compound  space group  case  theory  remark  result
BAs  F-43m  in uniaxial strain normal to (110), lateral lattice held  r2SCAN  -  normal stress σ along the in-plane [001] direction at the highest point of the stress-strain curve (σ > 0 in tension) 7.83 GPa; normal stress σ acting in the plane at 90° to [001], at the highest point of the stress-strain curve (σ > 0 in tension) 2.19 GPa; minimum B–As distance at maximum stress among atoms that are neighbors in the unstrained crystal 2.08 Å; maximum B–As bond length at peak stress (bonds as defined in the unstrained crystal) 2.41 Å
niobium trialuminide (NbAl₃)  I4/mmm  D0₂₂ structure, uniaxial strain normal to (001), lateral dimensions fixed  r2SCAN  past the first instability in r2SCAN  normal stress σ along the in-plane [100] direction at the highest point of the stress-strain curve (σ > 0 in tension) 4.26 GPa; normal stress σ acting in the plane at 90° to [100], at the highest point of the stress-strain curve (σ > 0 in tension) 4.26 GPa; minimum Nb–Al distance at maximum stress among atoms that are neighbors in the unstrained crystal 2.71 Å; maximum Nb–Al bond length at peak stress (bonds as defined in the unstrained crystal) 3.28 Å; minimum Al–Al distance at maximum stress among atoms that are neighbors in the unstrained crystal 2.71 Å; length of the longest original Al–Al bond at the stress maximum 3.28 Å